Within MS1, a (11-20)-oriented RbCeSe2 surface (space group #166) (4.3 Å film) is found to have a net magnetic moment of 0.2 μB/atom.

Within BEEF-vdW, Sb-site Bi in Sr4SbTe3 (space group #221) (1 in 4) is found to have a substitution energy of 0.3 eV.

In-site Zn in HgInCl (space group #139) (1 in 10) was studied in HSE06, where its density of states within about 0.4 eV of the Fermi level equals 0.098 states/eV per atom.

La-site Y in a sheet of LaFI2 (1 in 9) was studied in HSEsol, where its ionization energy equals 7.1 eV.

C-site F (site 2 of 2) in Ta4AlC3 (space group #194) (4.17% F) was studied in r2SCAN, where its density of states within about 0.4 eV of the Fermi level equals 0.301 states/eV per atom.

Within r2SCAN+SOC, NiCuSn4 (space group #123) is found to have a density of states within about 0.4 eV of the Fermi level of 0.380 states/eV per atom.

a (1 0 0)-oriented SrCaGe surface (space group #129) (22.0 Å film) was studied in HSE06, where its computed smallest direct gap equals 0.700 eV.

A (001) film of Ni4Al (about 7 Å thick, with Mo for the outermost Al) was studied in HSE06, where its density of states within about 0.2 eV of the Fermi level equals 0.431 states/eV per atom.

The (100) surface of Ta2Ge (space group Pnma) (10.2 Å film) was studied in LDA (remark: doubtful: it includes the strain energy of another functional's geometry), where its surface energy equals 3.4 J/m2.

a (1 0 1)-oriented CuGa2Te4 surface (space group #121) (10.3 Å film) was studied in HISS, where its density of states within about 0.2 eV of the Fermi level equals 0.518 states/eV per atom.

a (1 0 0)-oriented HfCuGe2 surface (space group #129) (3.8 Å film) was studied in r2SCAN+SOC, where its density of states within about 0.2 eV of the Fermi level equals 0.409 states/eV per atom.

Within MACE-MPA-0 (machine-learned potential), Ta2IrNi8 (space group #12) is found to have a volume of 12 Å³/atom.

Within PET-OMat-S+D3(BJ) (machine-learned potential), a neutral Cd vacancy in CuCd2GaTe4 (space group I-42m) (32-atom cell, from the pure elements) is found to have a formation energy of 1.4 eV.

a (0 1 0)-oriented TiRuSi surface (space group #62) (7.9 Å film) was studied in HSE06, where its work function equals 4.7 eV.

Within DSH, Sb-site S (7-fold site) in Ba5Sb4 (space group #14) (1 in 16) (remark: doubtful: differences from other cells or methods may come from unequal k-meshes, smearings or other settings) is found to have a largest spin moment on one atom of 0.175 μB.

Ag2CdGeSe2Te2 (space group #42) was studied in HSE06, where its computed widest gap near the Fermi level equals 0.496 eV and its computed gap between filled and empty levels equals 0.496 eV.

Within vdW-DF2, Ba2VS4 (space group #11) is found to have a density of states within about 0.4 eV of the Fermi level of 0.394 states/eV per atom, a spin polarisation near the Fermi level of 93.87 % and a largest spin moment on one atom of 0.893 μB.

Within MS-PBEl, a (10-10)-oriented Pb5CdS6 surface (space group #164) (3.6 Å film) is found to have an electron affinity of 3.4 eV.

La3Pt2CuIn3 (space group #189) was studied in HSE06, where its density of states within about 0.2 eV of the Fermi level equals 0.467 states/eV per atom.

As measured, bulk CdSe (α, P63mc) has a band gap of 1.74 eV (298 K). Within PBEsol, a (10-10)-oriented wurtzite CdSe surface (space group #186) (11.2 Å film) is found to have a computed band gap of 1.1 eV.

Within r2SCAN, RbNa2Bi (space group #225) is found to have a formation energy of -0.5 eV/atom.

La-site Sr in LaAgIn5 (space group #123) (1 in 4) was studied in PBEsol, where its density of states within about 0.4 eV of the Fermi level equals 0.462 states/eV per atom.

a (1 1 0)-oriented Cs2SrSn2S4 surface (space group #12) (7.9 Å film) was studied in rSCAN, where its electron affinity equals 2.3 eV.

Within v2-sregTM, a (10-10)-oriented hexagonal ZrO surface (7.6 Å film) is found to have a density of states within about 0.2 eV of the Fermi level of 0.581 states/eV per atom.